Calculated properties

amorphous InGaZnO4, Zn atom (bonded to 4 O; 3.58 Å from the defect) at an O vacancy holding one H (charge -1; as H on metal; the missing O was bonded to 2 Ga and 1 Zn; nearest metals Ga at 1.6 Å, Zn at 1.6 Å, Ga at 1.9 Å, Zn at 3.6 Å and Ga at 3.8 Å) by HSE06 on r²SCAN geometries (remark: such values missed their lab check; a learned potential made the glass; metals trap two of the electrons, and in HSE06 such forms are almost never as stable as charge +1; includes a lasting rearrangement of the glass) → quadrupole coupling C_Q of ⁶⁷Zn 27.9 MHz
4H-carborundum, B interstitial (B_i), 4H polytype, charge 0, spin 1/2, about Cs symmetry, nucleus: Si with 3 C at 1.86 to 1.87 Å and 1 B at 1.87 Å, 2.88 Å from the atom with the most spin by PBEsol on HSE06 geometries (remark: this charge is never the stable one) → net spin on the atom (in its Voronoi cell) 0.060 electrons
Al_Hf–V_O pair at the 180° domain wall lying in the (100) plane of the polar o-phase (Pca2₁) of Hf0.5Zr0.5O2, with the tetragonal pattern reversed and the polar layers in register, cations ordered in planes that alternate along c, charge +1, defect at (0, 0, 0) and (0.25, -0.25, -0.25) of the non-polar parent's cell, 3-fold O site, one defect per 51 Å² of wall, wall moving with oxygen crossing the cation plane by r²SCAN on r²SCAN+rVV10 geometries (remark: not checked against measurements) → barrier for the same area of wall without the defect 0.105 eV
Hf0.5Zr0.5O2 (polar orthorhombic Pca2₁) doped with Sc on 6.25% of the cation sublattice and charge-balanced by vacancies on 1.56% of O sites, (111)-oriented film at +2% epitaxial strain, biaxial, one Hf15Zr15Sc2O63 special quasirandom structure, uniform switching through the t-phase by LDA (remark: not checked against measurements) → switching barrier 32.0 meV per formula unit, energy of the reversed state relative to the start, with the dopants left in place 6.4 meV per formula unit, spontaneous polarization (half the charge switched along c) 48.0 μC/cm²